aminated monoclinic HfO₂(001) with 3.8 × 10¹⁴ cm⁻² bridging NH₂ and 3.8 × 10¹⁴ cm⁻² bridging OH, F atom (bonded to 2 Hf of the surface) of reacted F2 (split into F (on N) and F (on Hf)), adsorbed at an areal density of 0.95/nm²
functional: PBEsol ΔSCF on r2SCAN+rVV10 geometries
remark: not checked against measurements; the surface is metastable, as it has a lower form; other products may be lower
F 1s core-level shift with respect to F bound to another F in gaseous F₂: -7.51 eV

bare, unpassivated (-111) surface of the monoclinic polymorph of ZrO₂, F atom (bonded to Cl, and to Zr of the surface; one of 2 alike) of intact adsorbed ClF3, adsorbed at an areal density of 0.75/nm²
functional: HSE06 ΔSCF on r2SCAN+rVV10 geometries
remark: not checked against measurements; at best metastable, as a reacted form is lower; less sure, as electrons probably drifted into a level that the hole pulls down
F 1s binding energy shift with respect to the F–Cl (1.71 Å) F of the free ClF₃ molecule: -2.43 eV

amorphous SiO2 with 2.1 OSiMe3 and 2.1 OH per nm², F atom (in C2HF3O2; bonded to C; one of 3 alike) of reacted CF3COOH (turned into C3H4F3O2 (with CH3 from the slab, on Si)), coverage 0.69 per nm²
functional: HSE06 ΔSCF on r2SCAN+rVV10 geometries
remark: not checked against measurements; one small patch, and a learned potential made the glass; the surface is metastable, as it has a lower form; other products may be lower
F 1s core-level shift (CLS) from the line of F bound to C in gas-phase CF₃COOH: -1.65 eV

CH₃-terminated Si(111) (one CH₃ per surface Si atom), F atom (in CF2; bonded to C; one of 2 alike) of reacted CF2 (turned into C2H3F2 (with CH3 from the slab, on Si)), adsorbed at an areal density of 0.87/nm²
functional: HSE06 ΔSCF on r2SCAN+rVV10 geometries
remark: not checked against measurements; other products may be lower
F 1s core-level shift (CLS) from the line of F bound to C in gas-phase CF₂: -5.00 eV

bare Si0.5Ge0.5(100), with buckled dimers (p(2×2)), F atom (bonded to Si of the surface) of reacted BF3 (split into BF2 (on Ge) and F (on Si)), coverage 0.82 per nm²
functional: r2SCAN ΔSCF on r2SCAN+rVV10 geometries
remark: not checked against measurements; one random arrangement of the alloy; other products may be lower
F 1s core-level shift (CLS) from the line of F bound to B in gas-phase BF₃: -4.45 eV
initial-state contribution to the F 1s core-level shift relative to F bonded to B in gas-phase BF₃: -1.05 eV
final-state component ΔE_final of the F 1s shift from F bonded to B in BF₃ gas: -3.40 eV

adsorbate-free β-Si₃N₄(0001), F atom (in CF2; bonded to C; one of 2 alike) of reacted CF4 (split into CF2 (on N) and 2 × F (on Si)), adsorbed at an areal density of 0.67/nm²
functional: r2SCAN ΔSCF on r2SCAN+rVV10 geometries
remark: not checked against measurements; the surface is metastable, as it has a lower form; other products may be lower
F 1s core-level shift (CLS) from the line of F bound to C in gas-phase CF₄: -1.77 eV
initial-state contribution to the F 1s core-level shift relative to F bonded to C in gas-phase CF₄: -0.01 eV
final-state component ΔE_final of the F 1s shift from F bonded to C in CF₄ gas: -1.76 eV